Computed values

We ran mBEEF on lanthanum cobalt germanide (LaCoGe) (space group P4/nmm) (-2.25% biaxial strain in the (001) plane) and found that its magnetic moment per atom is 0.1 Bohr magnetons per atom.

We ran WC on intermetallic Fe$_{2}$Ni (space group P$\bar{3}$m1) and found that its magnetic moment per atom is 1.9 Bohr magnetons per atom.

When CrIBr$_{2}$ (space group C2) (spins alternating (100) planes) is calculated with HSE12, the magnetic moment per atom is 0.0 Bohr magnetons per atom.

We ran r2SCAN meta-GGA on plutonium germanide (PuGe$_{3}$) (space group P4/mmm) and found that its magnetic moment per atom is 0.0 Bohr magnetons per atom.